First-principles data

DFT (r2SCAN) predicts that As substituting for Si at the Σ7 (321)[-111] symmetric tilt grain boundary in diamond-cubic Si (substituting on the most open Si site, charge +1, one solute atom per 1.66 nm²) (remark: not checked against measurements; no finite-size charge correction) has an E_seg vs. substitutional solute in bulk Si (E_seg < 0: segregation favored) of 0.03 eV.